{"formula": "cubic Ba4LaTa3O12", "sg": "Im-3m, #229", "xc": "r2SCAN", "interband contribution to ε_2 at 3 eV": 0.19, "interband contribution to ε_2 at 5 eV": 1.7}